First-principles data

wurtzite GaN, Li–Be defect pair (Li_Ga–Be_i), charge +1, spin 1/2, about Cs symmetry, nucleus: Ga with 4 N at 1.94 to 1.95 Å, 4.73 Å from the atom with the most spin, mean of 2 alike by HSE (remark: the isotropic part lacks core polarization) => isotropic hyperfine parameter a(⁶⁹Ga) -5.77 MHz, dipolar hyperfine coupling T(⁶⁹Ga) (A∥ = A_iso + 2T) 2.18 MHz
ZB GaAs, Se–vacancy defect pair (Se_As–Va_Ga), charge 0, spin 1, about Cs symmetry, nucleus: Ga with 4 As at 2.44 to 2.47 Å, 2.44 Å from the atom with the most spin, mean of 2 alike by DD-PBE0 on HSE06 geometries (remark: the ground state is unsure; the isotropic part lacks core polarization) => isotropic hyperfine parameter a(⁶⁹Ga) -18.9 MHz, dipolar hyperfine coupling T(⁶⁹Ga) (A∥ = A_iso + 2T) 2.03 MHz
monoclinic Ga2O3, Cl–Mg defect pair (Cl_O–Mg_Ga), charge +1, spin 1/2, on the O site with 3 Ga at a mean 1.91 Å and the Ga site with 6 O at a mean 2.00 Å, about C1 symmetry, nucleus: Ga with 4 O at 1.81 to 1.92 Å, 1.92 Å from the atom with the most spin by HSE (remark: the isotropic part lacks core polarization) => isotropic hyperfine parameter a(⁶⁹Ga) -78.8 MHz, dipolar hyperfine coupling T(⁶⁹Ga) (A∥ = A_iso + 2T) 2.24 MHz